DFT results

PBEsol on HSE06 geometries gives the tellurium–boron complex (TeSi–BSi) in diamond cubic silicon (charge 0, spin 1/2, about Cs symmetry, nucleus: Si with 4 Si at 2.36 Å, 5.8 Å from the atom with the most spin, mean of 2 alike) (remark: the cell is far too small for this state; sensitive to the k-mesh; the isotropic part lacks core polarization) an isotropic hyperfine constant a(²⁹Si) of -20.8 MHz and a silicon-29 dipolar hyperfine coupling constant (A∥ − A_iso)/2 of -0.24 MHz.
HSE06 gives Mo on Si's site in 4H-SiC (space group P63mc) (4H polytype, charge -1, spin 3/2, on the quasi-cubic site of Si, about Cs symmetry, nucleus: Si with 4 C at 1.83 to 1.89 Å, 3.12 Å from the atom with the most spin, mean of 2 alike) (remark: the isotropic part lacks core polarization) an isotropic hyperfine constant a(²⁹Si) of -12.4 MHz and a silicon-29 dipolar hyperfine coupling constant (A∥ − A_iso)/2 of -0.87 MHz.